Computed values

compound & space group & system & lab value & theory & remark & result \\
\hline
ZnSbAsO & No. 129 & at 6 GPa & - & DFT-LDA & - & V/N 15.6 Å3/atom \\
Li$_{4}$Cl$_{3}$Br & No. 12 & +1.2% biaxial strain in the (010) plane & - & DFT (PBE) & - & electron effective mass m* 0.40 mₑ \\
Ta2V2CN3 & C2/m & - & - & DFT (PBE) & - & DOS near E$_{F}$ (about ±0.2 eV) 0.440 states/eV per atom \\
vanadium tungsten nitride (VWN$_{2}$) & No. 25 & - & - & DFT (r2SCAN) & - & DOS near E$_{F}$ (about ±0.2 eV) 0.477 states/eV per atom \\
InBAlN$_{3}$ & No. 156 & - & - & DFT (r2SCAN) & - & harmonic mean of the directional hole effective masses 0.634 mₑ \\
sodium tantalum oxide (NaTa$_{3}$O$_{8}$) & No. 59 & +2.4% uniaxial strain along [010] & - & HSE06@PBE & - & calculated band-gap energy 5.07 eV \\
niobium titanium oxide (NbTi$_{3}$O$_{8}$) & No. 10 & +1% biaxial strain in the (010) plane, other dimensions held & - & GFN1-xTB (tight binding) & - & DOS near E$_{F}$ (about ±0.4 eV) 0.316 states/eV per atom; E$_{strain}$ 1.370 meV per atom; mean in-plane stress σ$_{∥}$ (positive = tensile) 2.422 GPa \\
Mg2SnGeO6 & Cm & -1.5% biaxial strain in the (100) plane & - & rigid-ion Morse (force field) & - & E$_{strain}$ 3.443 meV per atom; mean in-plane stress σ$_{∥}$ (positive = tensile) -3.119 GPa \\
cadmium indium gallium oxide (Cd$_{2}$In$_{3}$GaO$_{8}$) & No. 166 & +1.6% biaxial strain in the (0001) plane & - & HSE06@PBE & - & calculated E$_{g}$^dir 2.239 eV \\
intermetallic MnFePt & No. 156 & - & - & DFT (PBEsol) & not the ground state & magnetic moment 2.12 μB per atom \\
GeSi$_{5}$ & No. 12 & +3.6% biaxial strain in the (100) plane & - & Tersoff (force field) & - & E$_{strain}$ 27.60 meV per atom; mean in-plane stress σ$_{∥}$ (positive = tensile) 5.753 GPa \\
tantalum niobium carbide (Ta$_{6}$NbC$_{7}$) & No. 166 & - & - & DFT (PBEsol) & - & DOS near E$_{F}$ (about ±0.4 eV) 0.314 states/eV per atom \\
hafnium tungsten cobalt silicide (HfWCo$_{2}$Si$_{2}$) & No. 26 & - & - & DFT (PBEsol) & - & calculated band-gap energy 0.00 eV \\
yavapaiite-type SnBaP$_{2}$O$_{8}$ & - & +2.4% uniaxial strain along [001], other dimensions held & unstrained SnBaP2O8 (C2/m): optical gap = 3.65 eV (UV absorption edge, UV-Vis absorption) & HSE06@PBE & - & calculated E$_{g}$^dir 5.849 eV \\
Cu3CoNi2P3 & Amm2 & - & - & PET-OMat-S (machine-learned potential) & - & lowest zone-center optical phonon frequency (negative if imaginary) 87.42 cm⁻¹ \\
Ti2VCN2 & P-3m1 & - & - & MS2 & doubtful: it includes the strain energy of another functional's geometry & enthalpy of formation -1.26 eV per atom \\